MgSnS2, sheet, +2% uniaxial strain along a shortest lattice vector by PBE → mean electron mass 0.29 m_e